First-principles data

[r²SCAN] Mo2KO4 in P-1, triclinic: shear modulus = 32 GPa, Young's modulus = 87 GPa
[r²SCAN+rVV10] Ru4TiBa6KO18 in P-3m1, trigonal: shear modulus = 53 GPa, Young's modulus = 129 GPa
[r²SCAN+rVV10] AlPt2Na in P4/mmm, tetragonal: shear modulus = 53 GPa, Young's modulus = 137 GPa
[r²SCAN] Ba2LiKB12Se2 in Imm2, orthorhombic: shear modulus = 62 GPa, Young's modulus = 143 GPa
[r²SCAN] Sn2GaNi20B6 in Fm-3m, cubic: shear modulus = 83 GPa, Young's modulus = 222 GPa
[r²SCAN] wolframite-type WMgO4: shear modulus = 67 GPa, Young's modulus = 175 GPa
[r²SCAN] GaNi6Si in P4/mmm, tetragonal: shear modulus = 109 GPa, Young's modulus = 281 GPa
[r²SCAN+U] PdNi15Mg8O24 in Cmm2, orthorhombic: shear modulus = 113 GPa, Young's modulus = 283 GPa
[r²SCAN] Ti5Ba2O7N2 in Fmm2, orthorhombic: shear modulus = 93 GPa, Young's modulus = 234 GPa
[r²SCAN+U+rVV10] V6Mg4Ca5O24 in I4_122, tetragonal: shear modulus = 57 GPa, Young's modulus = 144 GPa
[r²SCAN] Pd15Se2 in P4mm, tetragonal: shear modulus = 38 GPa, Young's modulus = 105 GPa
[r²SCAN] CeB in Cmcm, orthorhombic: shear modulus = 27 GPa, Young's modulus = 68 GPa